Q: What does r2SCAN with HSE06 band edges give for a chlorine-on-oxygen substitution in CaSeO₄ [I4₁/a]?
A: The transition level ε(+/0) measured from the VBM is 3.03 eV, the transition level ε(+/0) measured down from the CBM is 2.75 eV, the transition level ε(0/-) measured from the VBM is 3.35 eV and the transition level ε(0/-) measured down from the CBM is 2.43 eV.

Task: estimate the r²SCAN result for the (010) face of Sr₂PdAuIn₄ [Amm2] (Sr₂PdAuIn₄-terminated, with Sr₂PdAuIn₄ beneath).
Answer: displacement of surface palladium atoms away from the middle of the slab -0.20 Å, displacement of surface gold atoms away from the middle of the slab -0.13 Å, displacement of surface indium atoms away from the middle of the slab 0.05 Å and displacement of surface strontium atoms away from the middle of the slab -0.04 Å

Q: What does r²SCAN give for the (010) surface of RuGa2 [Fddd] (ending in Ga over Ru)?
A: The computed surface bandgap Eg is 0.00 eV.

Task: estimate the r2SCAN+U result for the (112) surface of FePO4 [Cmcm] (ending in O over O, O and PO).
Answer: on-site magnetic moment μ of the outermost Fe atoms 3.84 μB

Task: estimate the r²SCAN result for the (001) surface of La6Si7Br3 [Pmmn] (ending in Br over 2 Br, 2 La and Si).
Answer: scalar surface stress ½ Tr f (positive if tensile) -0.1 N/m

Task: estimate the r2SCAN+rVV10 with HSE06 band edges result for a germanium self-interstitial in chalcopyrite CdGeAs₂ (at the allowed chemical potentials that minimize its formation energy) (remark: further charges may be stable).
Answer: formation energy in the +3 charge state with the Fermi level at the valence band maximum 2.80 eV, formation energy in the +2 charge state with the Fermi level at the valence band maximum 2.02 eV, formation energy in the +1 charge state with the Fermi level at the valence band maximum 2.52 eV and formation energy in the 0 charge state with the Fermi level at the valence band maximum 3.04 eV

Task: estimate the r²SCAN result for electron self-trapping in PdB₂O₄ [I-42d].
Answer: polaron binding energy 0.31 eV, energy level below the conduction band minimum 0.90 eV, structural distortion energy ΔE_dist 0.59 eV and hopping energy barrier E_hop 0.17 eV

Q: What does r2SCAN+rVV10 with HSE06 band edges give for F on Se's site in CdInPSe [R3m] (in the growth that favours it most) (remark: further charges may be stable)?
A: The E_form (EF at midgap) is 0.69 eV.

Q: What does r2SCAN+rVV10 give for Ba₂NiRhSi₂ [P-4m2]?
A: The nearest-neighbour bond length d(Ni–Si) is 2.33 Å, the nearest-neighbour bond length d(Rh–Si) is 2.33 Å and the nearest-neighbour bond length d(Ba–Si) is 3.33 Å.

Q: What does HSE give for Li on Mg's site in Na6MgS4 [P63mc]?
A: The transition level ε(+/-) measured from the VBM is 0.93 eV and the transition level ε(+/-) measured down from the CBM is 2.63 eV.

Q: What does r²SCAN give for the (010) surface of LaMg11Ag [C2/m] (ending in 2 Mg over 2 Mg and 2 Mg)?
A: The work function φ is 3.87 eV.

Task: estimate the r2SCAN+rVV10 with HSE06 band edges result for Mg on Sb's site in Sb2Se3 [C2/m] (site 4i at 0.3 0 0.86, in the growth that favours it most).
Answer: E_form (EF at midgap) -0.24 eV